Simulation summary

Within DFT-r2SCAN, S2Sc3Se(010) surface [Immm] (S2Sc3Se termination above S2Sc3Se) is found to have a surface energy of 0.50 J/m2.

Within DFT-HSE06, low-temperature monoclinic BaBiO3(001) surface [P21/c] (2 O termination above 2 Bi, from the bulk band edges) is found to have an ionization energy of 4.69 eV.

Within DFT-r2SCAN, anti-bixbyite N2Zn3(110) surface (Zn2N termination above Zn2N2 and, on the other side, Zn termination above Zn2N) is found to have a mean surface energy of 1.10 J/m² and a mean tensile surface stress averaged over directions of 0.2 N/m.

An iron substitutional on vanadium in palmierite-type Ba3O8V2 was studied in r2SCAN with HSE06 band edges (remark: further charges may be stable), where its transition level above valence band (-1/-2) equals 3.67 eV and its transition level below conduction band (-1/-2) equals 1.72 eV.

Within DFT-r2SCAN, Hf3O8Zr(102) surface [P-1] (4 O termination above 2 O) is found to have a filled surface states above valence top of 0.23 eV and a tensile surface stress averaged over directions of 0.2 N/m.

A neutral aluminum vacancy defect in β-Al2Ca3N4 (Al-rich) was studied in DFT-r2SCAN, where its defect formation energy equals 7.25 eV.

Se vacancy in AgInSeS [Cc] was studied in r2SCAN+rVV10 with HSE06 band edges, where its transition level above valence band (+2/0) equals 0.23 eV and its transition level below conduction band (+2/0) equals 1.00 eV.

Within r2SCAN with HSE06 band edges, a chlorine substitutional on oxygen in beta-HfMo2O8 (site 8f at 0.13 0.46 0.66) (remark: further charges may be stable) is found to have a unpaired electrons (charge +1) of 0.00 and a unpaired electrons (charge 0) of 1.